With r2SCAN meta-GGA, we obtain for NaSi (C2/c) a density of 1.79 g/cm³, an energy above competing phases of -62 meV/atom and a cohesive energy of 2.94 eV/atom. Calculations on Nb3Al2C (P4132, #213) with r2SCAN meta-GGA yield a density of 6.41 g/cm³, an energy above competing phases of -24 meV/atom, a cohesive energy of 6.24 eV/atom and a states at Fermi level of 0.29 per eV per atom. With r2SCAN meta-GGA, we obtain for Ba3Cu2O5 (Immm, #71) a density of 6.33 g/cm³, an energy above competing phases of 26 meV/atom and a cohesive energy of 4.84 eV/atom. With r2SCAN meta-GGA, we obtain for Ta3AlC2 (P63/mmc) a density of 12.45 g/cm³, an energy above competing phases of -15 meV/atom, a cohesive energy of 7.77 eV/atom and a states at Fermi level of 0.07 per eV per atom. As measured, it has a density of 12.2 g/cm³ (theoretical density from lattice parameters). Calculations on Pb2Bi2Se5 (P-3m1, #164) with r2SCAN+rVV10 yield a density of 7.82 g/cm³, an energy above competing phases of 3 meV/atom and a cohesive energy of 3.29 eV/atom. Calculations on ScHf2Sn (Cmcm, #63) with r2SCAN meta-GGA yield a density of 9.91 g/cm³, an energy above competing phases of 135 meV/atom, a cohesive energy of 5.31 eV/atom and a states at Fermi level of 0.66 per eV per atom. Calculations on LaNiGa (P21/c, #14) with r2SCAN meta-GGA yield a density of 7.13 g/cm³, an energy above competing phases of -46 meV/atom, a cohesive energy of 4.42 eV/atom and a states at Fermi level of 0.46 per eV per atom. With r2SCAN meta-GGA, we obtain for ZnWN2 (P63/mmc, #194) a density of 11.71 g/cm³, an energy above competing phases of 35 meV/atom and a cohesive energy of 5.17 eV/atom. Calculations on beta-platinum dioxide with r2SCAN meta-GGA yield a density of 11.72 g/cm³, an energy above competing phases of -171 meV/atom and a cohesive energy of 4.38 eV/atom. Experimentally, PtO2 (P-3m1) has a density of 10.2 g/cm³. Calculations on potassium gadolinium molybdate (P-1, #2) with r2SCAN+U yield a density of 4.96 g/cm³ and an energy above competing phases of -36 meV/atom. With r2SCAN meta-GGA, we obtain for MgNiIn4 (I4/mcm, #140) a density of 7.10 g/cm³, an energy above competing phases of 34 meV/atom, a cohesive energy of 2.77 eV/atom and a states at Fermi level of 0.40 per eV per atom. Calculations on SrAg2Ga (Pnma, #62) with r2SCAN meta-GGA yield a density of 6.85 g/cm³, an energy above competing phases of 49 meV/atom, a cohesive energy of 2.90 eV/atom and a states at Fermi level of 0.32 per eV per atom.